Simulation summary

[HSE06 on r2SCAN+rVV10 geometries] La on the Hf sublattice at the 180° domain boundary on (010) in polar orthorhombic HfO₂ (Pca2_1, No. 29), with the tetragonal pattern reversed and the polar layers in register, which is locally Pbca, at -2% biaxial strain across the polar axis, charge -1, defect at (0, 0, 0) of the non-polar parent's cell, one defect per 52 Å² of wall, wall moving with oxygen crossing the cation plane (remark: not checked against measurements; uncorrected for its images' field, which can attract the wall): barrier for the wall to step through the defect (easier direction) = 0.853 eV, barrier for the wall to step through the defect (harder direction) = 0.949 eV, highest overall climb for the wall to pass the defect (easier direction) = 0.990 eV, highest overall climb for the wall to pass the defect (harder direction) = 1.054 eV